First-principles data

Calculations on cubic TiTaMnPt (F4̄3m) with GGA-PBEsol yield a density of states within about 0.2 eV of the Fermi level of 1.179 states/eV per atom and a mean Fermi velocity of 3.127 10⁵ m/s. Calculations on delafossite copper indium oxide (R3̄m) (+1% [0001] uniaxial strain) with evGW@r²SCAN yield a calculated smallest direct gap of 2.780 eV.